First-principles data

- Sn$_3$GeSe$_8$ (P2/m), two-dimensional crystal, 2 layers: PBE+D3(BJ) ionization potential 5.78 eV
- FeNiB2 (P21/m), (010) surface, 9.0 Å film: GGA-PBE (remark: doubtful) work function 5.01 eV
- InI (Cmcm), S substituting for I, 1 in 12: rev-vdW-DF2 lattice constant a 4.798 Å, lattice constant b 12.71 Å, lattice constant c 4.613 Å, mean distance from the doped site to its 5 nearest neighbours 2.875 Å, change in volume per atom -5.025 %
- MgZnO$_2$, (11$\bar{2}$0)-oriented film, about 8 Å thick ({110} on the underlying cubic axes), with Ni for the outermost Mg: GGA-PBEsol largest spin moment on one atom 1.444 μB
- zirconium titanate (ZrTiO$_4$) (I$\bar{4}$m2), Bi$_\text{Ti}$, under -1% of biaxial strain in the (001) plane, 1 in 5: GGA-PBE net spin moment of the cell 0.999 μB, largest spin moment on one atom 0.182 μB
- ScAlO3 perovskite (Pnma), (001) surface, 4.9 Å film: GGA-PBE computed smallest direct gap 3.383 eV
- gallium(II) sulfide (GaS), As$_\text{S}$ in a sheet, under +1.2% of biaxial strain in its plane, 5.56% As: GGA-PBE net spin moment of the cell 1 μB, largest spin moment on one atom 0.167 μB
- SnGe2Si3N8 (C2), neutral Ge vacancy, 28-atom cell: r²SCAN0 (remark: doubtful) computed widest gap near the Fermi level 2.814 eV
- NaLiH$_4$N$_2$ (010) (Fdd2), 6.3 Å film: PBEsol+D3(BJ) electron affinity 1.63 eV
- HAlSe$_2$ (Pnma), neutral Vac$_\text{H}$, 32-atom cell: PBE+D3(BJ) computed widest gap near the Fermi level 2.065 eV, computed gap between filled and empty levels 0.000 eV
- NbMoSe4 (Pmmn), sheet, 1 layer: r²SCAN density of states within about 0.2 eV of the Fermi level 0.613 states/eV per atom
- iron(II) sulfide (FeS) (P4/nmm): r²SCAN density of states within about 0.4 eV of the Fermi level 0.550 states/eV per atom
- NbW$_3$Se$_8$ (Pm): r²SCAN+D3(BJ) density of states within about 0.4 eV of the Fermi level 0.340 states/eV per atom
- vanadium diselenide (VSe$_2$), two-dimensional crystal, under +1.5% of biaxial strain in its plane: GGA-PBEsol (remark: not the ground state) work function 5.07 eV
- SiGeO4 (P-4m2), neutral O vacancy (next to 2 Ge), 24-atom cell: rev-vdW-DF2 mean outward shift of the defect site's first shell of neighbours -0.167 Å, largest shift of a host atom 0.171 Å
- NaLiTaNbO$_6$ (C2): MACE-MPA-0+D3(BJ) (machine-learned potential) volume 13.0 Å³ per atom
- titanium digermanide (TiGe$_2$), (001)-oriented film, about 11 Å thick, with Mo for the outermost Ti: r²SCAN density of states within about 0.2 eV of the Fermi level 0.664 states/eV per atom
- Li$_4$Se$_3$S (P3m1): r²SCAN energy of formation -1.04 eV per atom
- Co$_3$NiGeSi$_3$ (Pm): DFT-LDA density of states within about 0.4 eV of the Fermi level 0.439 states/eV per atom
- Ga$_2$NAs (11$\bar{2}$0) (P3m1), 7.1 Å film: optB86b-vdW (remark: doubtful: it includes the strain energy of another functional's geometry) surface energy 0.23 J/m²
- strontium subnitride (Sr$_2$N) (R$\bar{3}$m), (11$\bar{2}$0) face, 3.9 Å film: GGA-PBE (remark: doubtful) density of states within about 0.2 eV of the Fermi level 0.383 states/eV per atom
- FeTeS (100) (Pmn2$_1$), 7.2 Å film: GGA-PBEsol (remark: doubtful) mean distance to the nearest neighbour 2.216 Å, distance between the film's outermost nuclei 5.819 Å, shortest distance between two atoms 2.077 Å
- Al2SeS (Pmn21), (100) surface, 7.5 Å film: DFT-LDA electron affinity 4.65 eV
- GaAlNP (11$\bar{2}$0) (P3m1), 8.6 Å film: DFT-LDA mean distance to the nearest neighbour 2.016 Å, distance between the film's outermost nuclei 8.172 Å, shortest distance between two atoms 1.766 Å